HSE run on ZrSc₂MgO₆ in R3, no. 146 finished: computed lowest direct bandgap = 6.226 eV
HSE run on K₃AsS₄ in I4̄3m, no. 217 finished: computed lowest direct bandgap = 3.332 eV, m_h* (harmonic average over directions) = 1.511 m_0
HSE run on tetragonal perovskite TiPbO₃, +2.25% shear, axes [110] and [001] finished: computed lowest direct bandgap = 3.961 eV, m_h* (harmonic average over directions) = 0.551 m_0, E(ε) − E(0) = 0.942 meV per atom, shear component of the stress tensor = 0.988 GPa
GW (G0W0 from r2SCAN) run on CdNa₂GeSe₃Te in Cm, no. 8, lattice parameters set to Ag₂CdGeSe₃Te values finished: computed lowest direct bandgap = 2.311 eV